DFT results

Calculations on ScAl3 [Pm-3m, #221] (L12 structure, under a constant hydrostatic pressure of 4 GPa, in tension along [111], other stresses relaxed, stress and strain counted from the hydrostatic state) with r2SCAN (remark: past the first instability in r2SCAN) yield an enthalpy change ΔH at a tensile strain of 17.5% of 227.4 meV atom⁻¹, an enthalpy change ΔH at a tensile strain of 20% of 277.5 meV atom⁻¹, an enthalpy change ΔH at a tensile strain of 22.5% of 327.7 meV atom⁻¹, an enthalpy change ΔH at a tensile strain of 25% of 377.6 meV atom⁻¹, an enthalpy change ΔH at a tensile strain of 27.5% of 427.3 meV atom⁻¹ and an enthalpy change ΔH at a tensile strain of 30% of 476.8 meV atom⁻¹. With r2SCAN, we obtain for InAs [F-43m, #216] (under a constant hydrostatic pressure of 4 GPa, in shear on (111) along [11-2], other stresses relaxed, stress and strain counted from the hydrostatic state) a strain enthalpy ΔH at shear strain γ = 1.4% of 0.4 meV atom⁻¹, a strain enthalpy ΔH at shear strain γ = 3.5% of 2.1 meV atom⁻¹, a strain enthalpy ΔH at shear strain γ = 7% of 8.2 meV atom⁻¹, a strain enthalpy ΔH at shear strain γ = 10.5% of 17.6 meV atom⁻¹, a strain enthalpy ΔH at shear strain γ = 14% of 29.8 meV atom⁻¹ and a strain enthalpy ΔH at shear strain γ = 17.5% of 44.2 meV atom⁻¹. Calculations on ZnO [P6_3mc, #186] (wurtzite structure, under a constant hydrostatic pressure of 8 GPa, in tension along [2-1-10], other stresses relaxed, stress and strain counted from the hydrostatic state) with r2SCAN yield an enthalpy change ΔH at a tensile strain of 1% of 0.4 meV atom⁻¹, an enthalpy change ΔH at a tensile strain of 2.5% of 2.2 meV atom⁻¹, an enthalpy change ΔH at a tensile strain of 5% of 8.2 meV atom⁻¹, an enthalpy change ΔH at a tensile strain of 7.5% of 17.7 meV atom⁻¹, an enthalpy change ΔH at a tensile strain of 10% of 30.0 meV atom⁻¹ and an enthalpy change ΔH at a tensile strain of 12.5% of 44.4 meV atom⁻¹. Calculations on AlAs [F-43m] (under a constant hydrostatic pressure of 8 GPa, in shear on (111) along [11-2], other stresses relaxed, stress and strain counted from the hydrostatic state) with r2SCAN yield a strain enthalpy ΔH at shear strain γ = 21% of 74.2 meV atom⁻¹, a strain enthalpy ΔH at shear strain γ = 24.5% of 95.7 meV atom⁻¹, a strain enthalpy ΔH at shear strain γ = 28% of 118.4 meV atom⁻¹, a strain enthalpy ΔH at shear strain γ = 31.5% of 141.7 meV atom⁻¹, a strain enthalpy ΔH at shear strain γ = 35% of 165.2 meV atom⁻¹ and a strain enthalpy ΔH at shear strain γ = 38.5% of 188.3 meV atom⁻¹. With r2SCAN, we obtain for Ru [Fm-3m, #225] (under a constant hydrostatic pressure of 8 GPa, in tension along [100], other stresses relaxed, stress and strain counted from the hydrostatic state) (remark: past the first instability in r2SCAN) an enthalpy change ΔH at a tensile strain of 25% of 687.1 meV atom⁻¹, an enthalpy change ΔH at a tensile strain of 27.5% of 786.3 meV atom⁻¹, an enthalpy change ΔH at a tensile strain of 30% of 884.5 meV atom⁻¹ and an enthalpy change ΔH at a tensile strain of 32.5% of 979.9 meV atom⁻¹.